DFT results

DFT (PBEsol) gives the band of the rock of CH3 bonded to Si (the lower in wavenumber of 2 such; one mode per cell) at the reacting site after the step O-H* + O-SiMe2(NMe2)* → (O)2SiMe2* + HNMe2 (earlier: SiMe2(NMe2)2 binds at O-H and loses NMe2 as HNMe2) on a-InGaZnO4 with 6.9 surface OH sites per nm² (lateral cell size 1.2 nm²) (remark: not checked against measurements; one small patch, and a learned potential made the glass; the product may have lower forms) an infrared intensity I⊥ (per cell, field perpendicular to the surface plane) of 0.7 km/mol.
rev-vdW-DF2 predicts that the sublimation 1/2 Hf2(thd)2(OiPr)6(s) → HfC20H40O5(g) (molecular crystal, sp. gr. P-1, primitive cell with 1 formula unit, fully ordered model (real crystal disordered)) (remark: this method missed its lab check on differences between like compounds; probably too high, as the crystal has no thermal expansion or disorder; a very soft mode may overstate the entropy and pressure) has a solid-to-vapor entropy change at 1 bar and 298 K of 326 J/(mol K).
hybrid DFT (HSE06) predicts that a Ga vacancy near the interface of SiO2 on GaN(1-100) (3.4 Å into the GaN from interface 2, at a site bonded to 4 N) (remark: one site in one model) has a net magnetic moment (spin only) in charge state -1 of 2 Bohr magnetons, a shortest distance between N atoms on opposite sides of the vacancy, charge state -1 of 3.42 Å and a largest Hirshfeld-projected spin on any one atom, an N atom, charge state -1 of 0.75 Bohr magnetons.
RPBE//rev-vdW-DF2 predicts that the reaction Rh(MeCp)(chd)* → Rh(MeCp)* + chd* on Rh(211) (chd: 1,3-cyclohexadiene) (remark: an adsorbate's ring lies on the surface, and has nearly left its metal; DFT didn't follow the whole path) has an energy barrier for the surface reaction from the adsorbed initial state of 0.03 eV.
hybrid DFT (HSE06) gives a hydrogen–magnesium defect pair (H_{i}–Mg_{C}) in cubic diamond (C) (most favourable atomic arrangement for each defect charge) (remark: the spin is unsure) a defect relaxation volume in charge state +1 at EF = E_VBM of 13.0 Å^3, a relaxation volume of the defect with charge +1, electron chemical potential at the CBM of 13.8 Å^3, a ∂E^f/∂ε_biax, (001) plane, tensile ε > 0, q = +1, EF = VBM of -670 meV/%, a strain derivative of the defect formation energy for uniaxial stress along [110] (tensile strain positive), charge state +1, EF at the VBM, minimum over defect orientations of -358 meV/% and a maximum strain derivative of the defect formation energy over orientations, uniaxial tension along [110], charge state +1, Fermi level at the VBM of -306 meV/%.
B3LYP-D4/C-PCM predicts that the fourth transition state in the aqueous cleavage of the Si-O bond of SiF-O at a corner of the prism Si6O9, on the edge between its two triangles, whose other corners bear H (a cluster model of SiO2) by HF2⁻ (3 further explicit waters, etchant at 1 mol/L, associative path; at this point: Si-O breaks) has a silicon–oxygen separation along the bond to the leaving group of 3.028 Å and a magnitude of the unstable-mode frequency of 44 cm-1.
DFT (r2SCAN) predicts that diffusion of the pair of substitutional P and a vacancy on Ni sites in bulk MnP-type NiSi (remark: not checked against measurements; the defect's lowest form includes an antisite, and might come apart) has an activation barrier for migration of 2.38 eV.
r²SCAN ΔSCF on r²SCAN+rVV10 geometries predicts that a C atom (in C5H7O2; bonded to O and 2 C; one of 2 alike) of reacted acetylacetone (enol) (split into C5H7O2 (on Zn) and H (on O)) on bare wurtzite ZnO(10-10) (coverage 0.75 per nm²) (remark: not checked against measurements; other products may be lower; less sure, as electrons probably drifted into a level that the hole pulls down) has a core-level C 1s binding-energy shift relative to C bonded to O and 2 C in gaseous Hacac, C-O 1.25 Å, C-C 1.43 to 1.50 Å of -0.87 eV and a final-state (screening) part of the C 1s shift (relative to C bonded to O and 2 C in gaseous Hacac, C-O 1.25 Å, C-C 1.43 to 1.50 Å) of -1.57 eV.
optB88-vdW//rev-vdW-DF2 predicts that MoH2Cp2 adsorbed on Si-terminated tetragonal MoSi2(112) precovered with 3.0 (Cp) per nm² (simulation cell of 1.65 nm² in the surface plane) (remark: the same calculation in rev-vdW-DF2 missed its lab check on clean surfaces; an adsorbed state may be short-lived; the search may have missed a lower arrangement of the layer; it binds differently on the clean surface) has a shift in adsorption energy vs. the clean surface (positive if weaker) of 0.23 eV.
TASK on r²SCAN geometries gives β-Ga2O3 (C2/m) with Se on 5.56% of the O sites (3.2×10²¹ cm⁻³) (periodic array of neutral dopants, site beside 3 Ga (1 of them tetrahedral), at the undoped r2SCAN lattice, no spin-orbit coupling) (remark: not checked against measurements; the valence band edge is ill-defined) a change in energy with doping of the lowest level arising from valence band edge splitting of -0.220 eV, a spectral weight carried by the lowest component of the split valence band maximum of 57 %, a doping-induced shift of the second-lowest sublevel of the split valence band edge of 1.079 eV and a spectral weight of the second-lowest VBM-derived level of 25 %.
harmonic transition-state theory on optB88-vdW//rev-vdW-DF2 gives the reaction TiO(CH3CH(CH3)O)3* → Ti(CH3CH(CH3)O)3* + O* on N/Ti-terminated TiN(100) (remark: the same calculation in rev-vdW-DF2 missed its lab check on barriers; a lower minimum than the products' lies just after the saddle) a log10 of the backward rate constant in site⁻¹ s⁻¹ at 300 °C and unit coverages of 6.8.
r²SCAN on HSE06 geometries gives a vacancy–vacancy defect pair (Vac_{Si}–Vac_{O}) in zircon (ZrSiO4) (q = -3, S = 1/2, approximate Cs symmetry) a total net spin on oxygen atoms of 0.28 electrons, a total net spin on silicon atoms of 0.01 electrons and a total net spin on zirconium atoms of 0.71 electrons.